Simulation summary

According to harmonic transition-state theory on RPBE//rev-vdW-DF2, SiH* → H* + Si* on F-precovered Ru(0001) (11.8 F/nm²) (cell cross-section 1.02 nm^2) (remark: only an estimate, as no saddle converged) has a log10 of the backward rate constant in s⁻¹ (300 °C, per site at unit coverages) of 5.6.
At the harmonic transition-state theory on optB88-vdW//rev-vdW-DF2 level, the reaction N2O* → NO* + N* on Ir(111) precovered with 7.8 CO per nm² (1.03 nm² cell) (remark: the same calculation in rev-vdW-DF2 missed its lab check on clean surfaces' barriers; the barrier may be too high, as the path starts above the reactants' lowest state; the layer rearranges into a higher form than its reference, and a lower one may exist) shows a log10 of the backward rate constant in s⁻¹ (300 °C, per site at unit coverages) of 1.0 and a log10 of the reaction probability per collision from the gas (300 °C, if the layer doesn't block it) of -6.8.
According to harmonic transition-state theory on rev-vdW-DF2, the elementary step Al(C2H5)3I(ads) + Cu(ads) → Al(C2H5)2I(ads) + Cu(C2H5)(ads) on θ-CuAl2(101) (Al/Cu termination) (remark: this method missed its lab check on barriers; a bond is so stretched that an adsorbate may be little more than its pieces; a lower path, on which other bonds change too, may exist; only an estimate, as no saddle converged) has a log10 of the backward rate constant in s⁻¹ (300 °C, per site at unit coverages) of 2.1.
At the harmonic transition-state theory on rev-vdW-DF2 level, the reaction Rh(EtCp)(cod)* + O* → Rh(cyclo[C(CHCH3)CHCHCHCH])(cod)* + OH* on Rh(100) (cod: 1,5-cyclooctadiene) (remark: this method missed its lab check on barriers; an adsorbate's ring lies on the surface, and has nearly left its metal) shows a log10 of the backward rate constant in s⁻¹ (300 °C, per site at unit coverages) of -11.1.
According to harmonic transition-state theory on optB88-vdW//rev-vdW-DF2, the step in which adsorbed PtF6 and adsorbed Al react to give adsorbed PtF5 and adsorbed AlF on Pt(111) (remark: the same calculation in rev-vdW-DF2 missed its lab check on barriers; no saddle was found on the path) has a log10 of the backward rate constant in s⁻¹ (300 °C, per site at unit coverages) of -15.0.
According to harmonic transition-state theory on RPBE//rev-vdW-DF2, the dissociation of adsorbed AlH(CH3)2 into adsorbed Al(CH3)2 and adsorbed H on the Al-terminated (100) surface of RuAl precovered with 2.5 ethylcyclopentadienyl (EtCp) per nm² (cell cross-section 1.61 nm^2) (remark: the layer rearranges into a higher form than its reference, and a lower one may exist; an adsorbed state may be short-lived; the search may have missed a lower arrangement of the layer) has a log10 of the backward rate constant in s⁻¹ (300 °C, per site at unit coverages) of 12.5.
At the harmonic transition-state theory on RPBE//rev-vdW-DF2 level, hydrogen loss from adsorbed Si3H8 (Si3H8* → SiH3SiHSiH3* + H*) on the Ni/Si-terminated NiSi(010) slab with bulk axes b < a < c (remark: the surface itself rearranges; an adsorbate has partly split; further bonds break past the saddle) shows a log10 of the backward rate constant in s⁻¹ (300 °C, per site at unit coverages) of 5.4.
According to harmonic transition-state theory on r2SCAN+rVV10//rev-vdW-DF2, the decomposition of SiH3Cl* to SiH3* + Cl* over silicon-terminated tetragonal WSi2(112) with preadsorbed oxygen (12.9 atoms/nm²) (cell cross-section 1.24 nm^2) (remark: the same calculation in rev-vdW-DF2 missed its lab check on clean surfaces' barriers; the surface itself rearranges; may include a further rebuilding of the surface) has a log10 of the backward rate constant in s⁻¹ (300 °C, per site at unit coverages) of -5.1 and a log10 of the reaction probability per collision from the gas (300 °C, if the layer doesn't block it) of -13.8.
At the harmonic transition-state theory on optB88-vdW//rev-vdW-DF2 level, the H2O2* → 2 OH* step on Mo(110) bearing an adlayer of 1.7 C6H6/nm² (cell cross-section 1.75 nm^2) (remark: the same calculation in rev-vdW-DF2 missed its lab check on clean surfaces' barriers; no saddle, as the path falls straight to the products; may be too fast, as any rise to the separated fragments isn't counted; a reactant or product has no intact minimum) shows a log10 of the backward rate constant in s⁻¹ (300 °C, per site at unit coverages) of -30.0.
At the harmonic transition-state theory on rev-vdW-DF2 level, the reaction CoCp2* → Co(cyclo[CCHCHCHCH])(Cp)* + H* on Co/Si-terminated CoSi(100) (remark: this method missed its lab check on barriers; an adsorbate's ring lies on the surface, and has nearly left its metal) shows a log10 of the backward rate constant in s⁻¹ (300 °C, per site at unit coverages) of 1.1.
At the harmonic transition-state theory on r2SCAN+rVV10//rev-vdW-DF2 level, the reaction Ni(PF3)* → Ni* + PF3* on Ni-terminated δ-Ni2Si(100) (axes b < a < c) precovered with 8.6 SiCl per nm² (cell cross-section 1.05 nm^2) (remark: the same calculation in rev-vdW-DF2 missed its lab check on clean surfaces' barriers; the layer rearranges into a lower form than its reference; the layer has a lower arrangement that the search missed; the layer rearranges into a higher form than its reference, and a lower one may exist) shows a log10 of the backward rate constant in s⁻¹ (300 °C, per site at unit coverages) of 4.2.
At the harmonic transition-state theory on optB88-vdW//rev-vdW-DF2 level, the reaction SiH2Cl2* → SiH2Cl* + Cl* on Si-terminated CoSi2(111) precovered with 3.4 (EtCp) per nm² (1.49 nm² cell) (remark: the same calculation in rev-vdW-DF2 missed its lab check on clean surfaces' barriers; the layer rearranges into a lower form than its reference; the layer has a lower arrangement that the search missed; only an estimate, as no saddle converged) shows a log10 of the backward rate constant in s⁻¹ (300 °C, per site at unit coverages) of -0.8.